We ran LDA on the (11-20) surface of Ge2SiC (R3m) (5.3 Å film) and found that its electron work function is 4.69 eV.
We ran GGA-PBEsol on the (100) face of MnP-type nickel monosilicide (No. 62) (10.2 Å slab) and found that its electron work function is 4.87 eV. In experiments on NiSi (Pnma), the work function is 4.84 eV (approximate value).
When the (11-20) face of layered lithium niobite (4.3 Å slab) is calculated with GGA-PBEsol, the electron work function is 3.02 eV.
We ran GGA-PBEsol on the (111) surface of PdAl2 (Fm-3m) (17.2 Å film) and found that its electron work function is 4.15 eV.
When the (100) face of Al4 La1 (No. 139) (6.5 Å slab) is calculated with WC, the electron work function is 3.69 eV.
We ran r²SCAN on the (0001) face of hcp titanium (7.0 Å slab) and found that its electron work function is 4.52 eV. As measured, the (0001) surface of Ti (P63/mmc) has a work function of 4.45 eV (hcp, (0001) face).
We ran GGA-PBEsol on the (11-20) surface of CoAl (R-3m) (6.7 Å film) and found that its electron work function is 4.20 eV.
When the (111) surface of AuCu3-type YIn3 (Pm-3m) (10.5 Å film) is calculated with rVV10, the electron work function is 4.16 eV.